PBE gives a two-dimensional structure of hafnium nitride iodide (HfNI) (remark: without LO-TO splitting) a top optical phonon of 648 cm⁻¹. r²SCAN+rVV10 predicts that a sheet of NiCl2 has an ionization potential of 7.3 eV. MACE-MPA-0 (machine-learned potential) predicts that tetragonal Fe5CoPtNi (space group P4/mmm) (under uniaxial strain of -1.6% in the [010] direction) has an energy relative to the unstrained cell of 0.850 meV/atom and a uniaxial stress, positive in tension of -1.340 GPa. SevenNet-0 (machine-learned potential) predicts that GaAlN2 (space group R3m) has a volume of 11 Å³ per atom. In the lab, MoO2 (P21/c) shows a formation enthalpy of -588.9 kJ/mol, or -2.035 eV/atom (298 K). PBE predicts that MoO2 (space group I4/m) has an energy of formation of -1.7 eV per atom. SevenNet-0 (machine-learned potential) predicts that tetragonal InAuO (space group P4/mmm) (remark: doubtful: it relaxed to a cell whose proportions differ from the given one's by over 8%) has an elastic constant C11 of 112.8 GPa, an elastic constant C12 of 119.2 GPa, an elastic constant C13 of 58.26 GPa, an elastic constant C33 of 141.2 GPa and an elastic constant C44 of 5.83 GPa. revPBE predicts that trigonal PtNi2Si6 (space group P-3m1) has a density of states within about 0.2 eV of the Fermi level of 0.310 states/eV per atom. PET-OMAD-S (machine-learned potential) gives orthorhombic Hf3TiC4 (space group Pmmm) ((001) biaxial strain, ε = +1%) an energy relative to the unstrained cell of 3.633 meV/atom and a mean in-plane stress, positive in tension of 4.965 GPa.